- monoclinic Cs5I3Br2 (No. 12): HSE06 hybrid DFT calculated bandgap 4.96 eV
- orthorhombic Y3PdSi3 (No. 44): r2SCAN meta-GGA average volume per atom 21.2 Å³ per atom